Calculated properties

Calculations on monoclinic cadmium zinc oxide CdZn2O3 (Cm) (-1.5% uniaxial strain along [100]) with CHGNet 0.3.0 (machine-learned potential) yield a strain energy of 0.799 meV atom⁻¹ and a uniaxial tensile stress (negative in compression) of -1.254 GPa.